First-principles data

Compound	Case	Theory	Remark	Infrared intensity (per cell, summed over both in-plane directions) [km/mol]
α-cristobalite SiO2(101) surface with 4.9 single silanol groups per nm²	band of the O-H stretch of hydrogen-bonded OH bonded to Si (the lower in wavenumber of 2 such; one mode per cell) at the reacting site before the step Sn-O-H* + HfCl4 → Sn-O-HfCl3* + HCl (earlier: SnCl4 binds at O-H and loses Cl as HCl, then H2O replaces the grafted group's Cl with OH, releasing HCl (three times)), 1.6 nm² cell	PBEsol	not checked against measurements; rough, from few k-points	2100